{"formula": "Nb3C2S", "sg": "P63/mmc, No. 194", "xc": "r²SCAN", "shortest Nb–C bond length [Å]": 2.21, "shortest Nb–S bond length [Å]": 2.58}
{"formula": "RaTl2Po2", "sg": "R-3m", "xc": "r2SCAN+rVV10", "calculated minimum vertical gap between the valence and conduction bands [eV]": 1.83, "bandgap calculated with spin–orbit coupling (SOC) [eV]": 0.88}
{"formula": "Hf4PdC3", "sg": "R-3m, No. 166", "xc": "r²SCAN", "mean imaginary part of the interband dielectric function from 800 to 2500 nm": 33}
{"formula": "Ca2MnPuO6", "sg": "R-3, No. 148", "xc": "r2SCAN+U", "average Bader volume of Ca [Å³]": 12.1, "average Bader volume of Mn [Å³]": 6.8, "average Bader volume of Pu [Å³]": 15.6, "average Bader volume of O [Å³]": 13.3}
{"formula": "Ra3Sc2S6", "sg": "I4/mmm", "xc": "r2SCAN+rVV10", "average Bader volume of Ra [Å³]": 31.0, "average Bader volume of Sc [Å³]": 11.1, "average Bader volume of S [Å³]": 33.4}
{"formula": "Sr2Pd3Sn4Bi", "sg": "P-4m2, No. 115", "xc": "r²SCAN", "L* (CIELAB colour)": 78, "colour parameter a*": 3, "CIELAB b* (+ yellow, − blue)": 3, "colour coordinate C* (CIELAB)": 5}
{"formula": "KLi2Bi3S6", "sg": "C2/m, No. 12", "xc": "r2SCAN shifted to the HSE06 gap + spin-orbit coupling", "calculated energy difference ΔE (absorption onset minus band gap) [eV]": 0.33, "E_onset (direct absorption, α = 10/μm) [eV]": 2.28, "direct absorption coefficient at 589 nm [per μm]": 4.9, "theoretical maximum power conversion efficiency of a 0.5 μm thick solar cell from direct absorption [%]": 22.0}
{"formula": "Ba2Zn3Ga4Sn", "sg": "P-4m2, No. 115", "xc": "r²SCAN", "bulk modulus B [GPa]": 52}
{"formula": "Fr2HfS3", "sg": "Cmcm", "xc": "r2SCAN+rVV10", "energy spacing of the two uppermost valence bands [eV]": 0.01}
{"formula": "Cu3Ti2Ta2O12", "sg": "C2/m, No. 12", "xc": "r²SCAN", "volume per atom [Å³/atom]": 11}
{"formula": "Sc4P3S", "sg": "Cmmm, No. 65", "xc": "r²SCAN", "reflectance at a wavelength of 450 nm [%]": 38, "reflectance at a wavelength of 550 nm [%]": 36, "reflectance at a wavelength of 633 nm [%]": 33, "reflectance at a wavelength of 650 nm [%]": 33}
{"formula": "CuSb2", "sg": "P-3m1, No. 164", "xc": "r2SCAN+rVV10", "L* (CIELAB colour)": 92, "colour parameter a*": -1, "CIELAB b* (+ yellow, − blue)": 3, "colour coordinate C* (CIELAB)": 3}
{"formula": "Ca3SbTe", "sg": "Cmce, No. 64", "xc": "r2SCAN+rVV10", "electron count per formula unit in the interstitial region": 0.39}
{"formula": "Zr2CTe", "sg": "R3m", "xc": "r²SCAN", "mean atoms-in-molecules (AIM) charge on Zr [e]": 1.66, "mean atoms-in-molecules (AIM) charge on C [e]": -2.20, "mean atoms-in-molecules (AIM) charge on Te [e]": -1.12}
{"formula": "Ba2SrRhO6", "sg": "Fm-3m", "xc": "r²SCAN", "CBM effective mass [m_e]": 1.10}
{"formula": "Sr2Mn2CmO7", "sg": "I4mm, No. 107", "xc": "r2SCAN+U", "shortest Mn–O bond length [Å]": 1.89, "closest curium–oxygen separation [Å]": 2.30, "shortest Sr–O bond length [Å]": 2.42}